[HISS] MgGa₂Te₄ (space group I4̄2m), (101) surface plane, 16.1 Å film: calculated E_g (direct) = 2.042 eV
[DFT-HSE06] Cs3Rb3Bi2 (space group P3m1), (11-20) surface, 16.1 Å film (remark: doubtful): calculated E_g (direct) = 0.272 eV
[DFT-r2SCAN] MgZn₃SSe₃ (space group Cm): calculated E_g (direct) = 2.287 eV
[DFT-r2SCAN] PbAl₂TiO₆ (space group C2/c), (001) surface plane, 8.3 Å film: calculated E_g (direct) = 2.490 eV
[DFT-HSE06] Li₂O (space group Pnma): calculated E_g (direct) = 7.512 eV
[HSE12s] TlSbF₆ (space group C2/m), (100) surface plane, 15.3 Å film: calculated E_g (direct) = 5.592 eV
[DFT-PBEsol] PbSnSe₂ (space group P4/nmm), (001) surface plane, 12.1 Å film: calculated E_g (direct) = 0.473 eV
[DFT-HSE06] CsHg₂GaSe₄ (space group I222), (001) surface plane, 13.7 Å film: calculated E_g (direct) = 2.556 eV